Ge3Si3C2 (Pmm2) was studied in GFN1-xTB (tight binding), where its density of states within about 0.4 eV of the Fermi level equals 0.103 states/eV per atom.

Within PBE, Bi substituting for Si (site 1 of 2) in Pd6GeSi2 (P3, #143) (substituted fraction x = 1/6) is found to have a density of states within about 0.4 eV of the Fermi level of 0.218 states/eV per atom.

Within PBEsol, the neutral C vacancy (next to 4 Ta and 2 Zr) in ZrTa4C5 (I4/m, #87) (supercell size: 30 atoms) is found to have a density of states within about 0.4 eV of the Fermi level of 0.325 states/eV per atom.

The neutral P vacancy in WP (tungsten monophosphide) (P-6m2, #187) (supercell size: 36 atoms) was studied in PBEsol, where its density of states within about 0.4 eV of the Fermi level equals 0.462 states/eV per atom.

V2RuCoSi2 (Pmn21, #31) was studied in RPBE, where its density of states within about 0.4 eV of the Fermi level equals 0.906 states/eV per atom.

Ba2MgInSiGe (Cm, #8) was studied in PBEsol, where its density of states within about 0.4 eV of the Fermi level equals 0.484 states/eV per atom and its energy of mixing from Ba2MgInGe2 and Ba2MgInSi2 in the Pmm2 structure equals 0.121 meV/atom.

Within PBEsol, the neutral Co vacancy in RhCoAl2 (P4/mmm, #123) (supercell size: 32 atoms) is found to have a density of states within about 0.4 eV of the Fermi level of 0.335 states/eV per atom, a net spin moment of the cell of 0.001 μB and a largest spin moment on one atom of 0.000 μB.

PdCoO2 delafossite was studied in PBE, where its density of states within about 0.4 eV of the Fermi level equals 0.278 states/eV per atom.